DFT results

At the PBEsol+DMFT level, NiAu (P4/nmm) (P = 2 GPa) shows a largest lasting moment of a d shell in the paramagnet of 0.405 μB, a largest instantaneous moment of a d shell of 1.030 μB and a mass enhancement of the quasiparticles of 2.679.

At the PBEsol+DMFT level, TbNbSi (P4/nmm) shows a largest lasting moment of a d shell in the paramagnet of 0.068 μB, a largest instantaneous moment of a d shell of 1.725 μB and a mass enhancement of the quasiparticles of 1.034.

At the PBEsol+DMFT level, CoAgTe4 (P2/m) shows a largest lasting moment of a d shell in the paramagnet of 0.120 μB, a largest instantaneous moment of a d shell of 1.353 μB and a mass enhancement of the quasiparticles of 1.114.

At the PBEsol+DMFT level, MoN2 (P-6m2) shows a largest lasting moment of a d shell in the paramagnet of 0.034 μB and a largest instantaneous moment of a d shell of 1.664 μB.

According to PBEsol+DMFT, ZrTi3C4 (Cmmm) has a largest lasting moment of a d shell in the paramagnet of 0.000 μB, a largest instantaneous moment of a d shell of 1.483 μB and a mass enhancement of the quasiparticles of 1.032.

At the PBEsol+DMFT level, W4Ni3 (P6/mmm) shows a largest lasting moment of a d shell in the paramagnet of 0.130 μB, a largest instantaneous moment of a d shell of 1.076 μB and a mass enhancement of the quasiparticles of 1.212.

According to PBEsol+DMFT, ZrNi2Cu3 (P6/mmm) has a largest lasting moment of a d shell in the paramagnet of 0.043 μB, a largest instantaneous moment of a d shell of 1.001 μB and a mass enhancement of the quasiparticles of 1.135.

According to PBEsol+DMFT, Ru2Ir2Co (Immm) has a largest lasting moment of a d shell in the paramagnet of 0.474 μB, a largest instantaneous moment of a d shell of 1.578 μB and a mass enhancement of the quasiparticles of 1.390.

According to PBEsol+DMFT, Ca2PdNiZn (Imm2) (P = 20 GPa) has a largest lasting moment of a d shell in the paramagnet of 0.016 μB, a largest instantaneous moment of a d shell of 0.810 μB and a mass enhancement of the quasiparticles of 1.030.

At the PBEsol+DMFT level, Mg2RuIn (Imm2) shows a largest lasting moment of a d shell in the paramagnet of 0.120 μB, a largest instantaneous moment of a d shell of 1.375 μB and a mass enhancement of the quasiparticles of 1.199.

At the PBEsol+DMFT level, FeGe2 (I4/mcm) shows a largest lasting moment of a d shell in the paramagnet of 0.930 μB, a largest instantaneous moment of a d shell of 1.900 μB and a mass enhancement of the quasiparticles of 2.591.

At the PBEsol+DMFT level, NbSnS2Se2 (P-3m1) shows a largest lasting moment of a d shell in the paramagnet of 0.198 μB, a largest instantaneous moment of a d shell of 1.711 μB and a mass enhancement of the quasiparticles of 1.153.

According to PBEsol+DMFT, Rh2CoNi (C2/m) has a largest lasting moment of a d shell in the paramagnet of 1.141 μB, a largest instantaneous moment of a d shell of 1.763 μB and a mass enhancement of the quasiparticles of 2.199.

At the PBEsol+DMFT level, Fe6Co4NiPd (C2/m) shows a largest lasting moment of a d shell in the paramagnet of 2.365 μB and a largest instantaneous moment of a d shell of 2.649 μB.

At the PBEsol+DMFT level, BaMo2O4 (I41/amd) (cell parameters taken from CaMo2O4) shows a largest lasting moment of a d shell in the paramagnet of 1.497 μB and a largest instantaneous moment of a d shell of 2.083 μB.

At the PBEsol+DMFT level, V3Mo2 (I4/mmm) (on the lattice of Ti3Mo2) shows a largest lasting moment of a d shell in the paramagnet of 0.329 μB, a largest instantaneous moment of a d shell of 1.942 μB and a mass enhancement of the quasiparticles of 1.286.

At the PBEsol+DMFT level, YRuAl (P-6m2) shows a largest lasting moment of a d shell in the paramagnet of 0.060 μB, a largest instantaneous moment of a d shell of 1.465 μB and a mass enhancement of the quasiparticles of 1.070.

At the PBEsol+DMFT level, LaRuCoAs2 (I-4m2) shows a largest lasting moment of a d shell in the paramagnet of 0.151 μB, a largest instantaneous moment of a d shell of 1.474 μB and a mass enhancement of the quasiparticles of 1.172.

At the PBEsol+DMFT level, Zr8CuRuRh2 (I4/mmm) shows a largest lasting moment of a d shell in the paramagnet of 0.090 μB, a largest instantaneous moment of a d shell of 1.477 μB and a mass enhancement of the quasiparticles of 1.042.

According to PBEsol+DMFT, WVS3Se (P3m1) (+1.5% equibiaxial strain in (0001), other strain components zero) has a largest lasting moment of a d shell in the paramagnet of 0.542 μB, a largest instantaneous moment of a d shell of 1.832 μB and a mass enhancement of the quasiparticles of 1.532.

According to PBEsol+DMFT, La2RuPtSi6 (Amm2) has a largest lasting moment of a d shell in the paramagnet of 0.063 μB, a largest instantaneous moment of a d shell of 1.393 μB and a mass enhancement of the quasiparticles of 1.019.

According to PBEsol+DMFT, Zr3TiBi2P2 (P3m1) has a largest lasting moment of a d shell in the paramagnet of 0.108 μB, a largest instantaneous moment of a d shell of 1.639 μB and a mass enhancement of the quasiparticles of 1.056.

According to PBEsol+DMFT, VAu (P4/nmm) has a largest lasting moment of a d shell in the paramagnet of 0.749 μB, a largest instantaneous moment of a d shell of 2.069 μB and a mass enhancement of the quasiparticles of 1.751.

At the PBEsol+DMFT level, TiWN (Imma) shows a largest lasting moment of a d shell in the paramagnet of 0.097 μB, a largest instantaneous moment of a d shell of 1.513 μB and a mass enhancement of the quasiparticles of 1.094.